Formula	Theory	CF4 binding energy (BE) [kJ/mol]	NF3 binding energy (BE) [kJ/mol]	Largest cavity diameter [Å]	Df [Å]
Mg2(acetylenedicarboxylate)₂(dabco)	r²SCAN-D4	21.3	20.1	6.83	5.8